LDA on r²SCAN+rVV10 geometries predicts that an unsupported (110) nanosheet comprising 8 cationic layers of orthorhombic Pca21-HfO$_{2}$ (polarization along c, chlorine substituted for oxygen 2:1 on both surfaces, 1 O replaced per surface per 36 Å² cell) (remark: not checked against measurements) has a surface formation energy (mean of both faces, relative to the crystal and free HCl and H2O at 0 K) of 0.70 J/m^2, a total energy referenced to the monoclinic (P21/c) bulk crystal and isolated HCl and H$_{2}$O at T = 0 K of 248.8 meV per cation, an energy of the uncleaved crystal above the bulk monoclinic phase (space group P21/c) of 48.6 meV per cation, a ΔE per O → 2 Cl exchange vs. the bare slab (HCl in, H$_{2}$O out, negative if favorable) of -2.663 eV and a size of the vacuum-level shift from one face to the other of 0.01 eV. LDA on r²SCAN+rVV10 geometries predicts that an unsupported (101) nanosheet comprising 8 cationic layers of t-Hf$_{0.5}$Zr$_{0.5}$O$_{2}$ (P42/nmc) (indices in the a, b, c = 3.6, 3.6, 5.2 Å setting, Hf/Zr alternating plane by plane, after adsorption of 4 H$_{2}$O per side per 45 Å² cell) (remark: the same calculation in r2SCAN+rVV10 missed its lab check) has a surface formation energy (mean of both faces, relative to the crystal and free H2O at 0 K) of -0.66 J/m^2 and a ΔE per adsorbed H$_{2}$O with respect to the clean film (negative when adsorption is favored) of -1.479 eV. PBEsol on r²SCAN+rVV10 geometries predicts that an unsupported (100) nanosheet comprising 6 cationic layers of orthorhombic Pca21-ZrO$_{2}$ (polar axis [001], replacements of 3 O by 2 N, 1 per side per 26 Å² cell) (remark: not checked against measurements) has a surface formation energy (mean of both faces, relative to the crystal and free NH3 and H2O at 0 K) of 4.72 J/m^2, a total energy referenced to the monoclinic (P21/c) bulk crystal and isolated NH$_{3}$ and H$_{2}$O at T = 0 K of 1315.2 meV per cation, an energy of the uncleaved crystal above the bulk monoclinic phase (space group P21/c) of 52.3 meV per cation, a formation energy from the clean slab per 2 N substituted for 3 O (NH$_{3}$ consumed, H$_{2}$O released, negative if exothermic) of 5.238 eV and a size of the vacuum-level shift from one face to the other of 0.04 eV.